Calculated properties

With PBEsol ΔSCF on r2SCAN geometries, we obtain for a W atom (bonded to 1 H at 1.84 Å and 11 W at 2.67 to 3.19 Å; bonded to the added H; 3.2 Å into the electrode from the electrode's outer plane that the polarization points away from) at interstitial H (3.1 Å into the electrode from the electrode's outer plane that the polarization points away from) in a stack of orthorhombic Hf0.5Zr0.5O2 between W(001) electrodes with 6.0 more O per nm² (remark: atoms' shifts narrowly missed their lab check; one small model of the interface; the stack has a lower, rebuilt form) a W 4f core-level shift (CLS) referenced to the same atom in the defect-free cell of 0.05 eV, an initial-state term of ΔE_B(W 4f) relative to the same atom in the defect-free model of 0.07 eV and a core-hole screening contribution to the W 4f shift with respect to the same atom in the absence of the defect of -0.02 eV.
With r2SCAN ΔSCF, we obtain for tungsten substituting for indium adjacent to magnesium substituting for indium (WIn–MgIn) in bixbyite In2O3 [Ia-3] (charge +2, on the In site with 6 O at 2.18 Å and the In site with 6 O at 2.13 to 2.23 Å, atom: W with 6 O at 1.85 to 2.11 Å, part of the defect) (remark: such values missed their lab check, which had only other elements) a W 4f BE shift referenced to the tungsten-on-indium defect with charge +3 of -0.39 eV, a W 4f initial-state CLS vs. W_In (q = +3) of -0.41 eV and a final-state screening term in ΔE_B(W 4f) relative to W_In(q = +3) of 0.02 eV.